Computed values

We ran r2SCAN on Ca2ScVO6 (P21/c, no. 14) and found that its energy of formation is -3.2 eV/atom. When (C2H8N)2(Br2)Br2 (C2/m, no. 12) is calculated with r2SCAN+rVV10, the energy of formation is -0.3 eV/atom. We ran r2SCAN on YMgBC2 (C2/m, no. 12) (spin polarization neglected) and found that its energy of formation is -0.4 eV/atom. When Zr6AuPb (Pm-3, no. 200) is calculated with r2SCAN, the energy of formation is -0.3 eV/atom. We ran r2SCAN on MnCuZnAl (F-43m, no. 216) and found that its energy of formation is -0.1 eV/atom. When NaBH4S4 (Pc, no. 7) is calculated with r2SCAN, the energy of formation is -0.5 eV/atom. When BiOsO4 (C2/c, no. 15) is calculated with HSE06, the energy of formation is -1.1 eV/atom. We ran r2SCAN on lithium titanosilicate (P1, no. 1) and found that its energy of formation is -2.9 eV/atom. We ran r2SCAN+U+rVV10 on SrMnBr4 (P2/m, no. 10) and found that its energy of formation is -1.8 eV/atom. We ran r2SCAN on ZrNb2Ni2B4 (Immm, no. 71) and found that its energy of formation is -0.7 eV/atom. When CsTlTiO3 (Cmcm) is calculated with HSEsol, the energy of formation is -2.3 eV/atom. We ran PBE on ahrensite (iron(II) orthosilicate) and found that its energy of formation is -1.7 eV/atom. In experiments on it, the formation enthalpy is -1471.5 kJ/mol (γ, spinel, 298 K, evaluated from phase equilibrium and calorimetric data). When Ti2MnAl (Fm-3m) is calculated with r2SCAN, the energy of formation is -0.3 eV/atom. When LaNiCu3Zn (P-6m2, no. 187) is calculated with r2SCAN, the energy of formation is -0.2 eV/atom. When TiPO3F3 (P-1, no. 2) is calculated with r2SCAN+rVV10, the energy of formation is -3.1 eV/atom. When EuRhSiH (P4/nmm, no. 129) is calculated with r2SCAN, the energy of formation is -0.9 eV/atom.